## Ag, +4.5% shear strain between [110] and [001]
DFT (PBEsol) results
ρ(300 K): 2 μΩ cm
experiment: unstrained Ag (Fm-3m): resistivity = 1.61 μΩ cm (298 K, high purity)